## TbAuAl (space group Pnma)
r²SCAN results
principal component of the electric field gradient at the gold site: 10.3 ×10²¹ V/m²
EFG asymmetry (Au): 0.84
magnitude of the Au quadrupole coupling constant: 136 MHz
highest Au NQR frequency: 75.5 MHz

## Mo2CrB2 (space group Immm)
r2SCAN with spin–orbit coupling results
orbital moment per Cr atom (M ∥ a): 0.000 μ_B

## Cd2ZnO3 (space group Imm2)
r²SCAN results
rms vibrational amplitude of cadmium along a single axis at T = 298 K: 0.117 angstrom
rms vibrational amplitude of zinc along a single axis at T = 298 K: 0.104 angstrom
rms vibrational amplitude of oxygen along a single axis at T = 298 K: 0.110 angstrom

## C17H15N3O4S (space group P-1), F on O's site, site 2i at 0.48 0.56 0.74
r2SCAN+rVV10 with HSE06 band edges results
ε(1+/0) − E_v: 0.50 eV
E_c − ε(0/1−): 0.42 eV

## Ba3Ti2O7 (space group Fmm2), native Ba interstitial, defect formation energy minimized over growth conditions
r2SCAN with HSE06 band edges results
remark: further charges may be stable
E_form (E_F at midgap): 2.21 eV

## LaPtAg (space group Pmma)
r²SCAN results
principal component of the electric field gradient at the platinum site: 30.7 ×10²¹ V/m²
EFG asymmetry (Pt): 0.55

## Sr6PtAs2N (space group P2_1/c)
r2SCAN+rVV10 results
magnetization M: 0.00 μ_B/atom

## Ba5Si2N6 (space group P2_12_12_1), substitutional C on the N site, 4a position, fractional coordinates 0.06, 0.82, 0.39, equilibrated with the crystal's decomposition phases
r2SCAN with HSE06 band edges results
formation energy at the VBM for charge state 0: 4.49 eV